Compound, Symmetry, Theory, Energy relative to the P21/c structure [meV/atom]
strontium orthogermanate (Sr2GeO4), Ama2, r2SCAN, 57.79